Within PET-OMat-S (machine-learned potential), Mg2Pd3Sb [P-3m1] is found to have a lowest zone-center optical phonon frequency (negative if imaginary) of 42.51 cm^-1.

a BaMgCu(101) slab [P4/nmm] (7.8 Å slab) was studied in HSE06, where its work function Φ equals 3.18 eV.

Within r2SCAN, lead replacing iridium in TaIrSi [Pnma] (1 in every 8 substituted) is found to have a unit-cell edge length a of 6.431 Å, a lattice constant b of 3.813 Å, a c-axis length of 7.388 Å, a doped-site bond distance d_avg, averaged over the 4 nearest neighbours of 2.633 Å and a volume change per atom of 2.915 %.

Within PET-OMat-S (machine-learned potential), Cu2ZnSiS2Se2 [C2] is found to have a bulk elastic modulus of 72 GPa.